Computed values

PBEsol run on TiSb3P (Pm) (remark: doubtful: the cell and its end members may not have kept one structure) finished: enthalpy of mixing ΔH_mix from the Cmmm end members TiP4 and TiSb4 = 42.55 meV/atom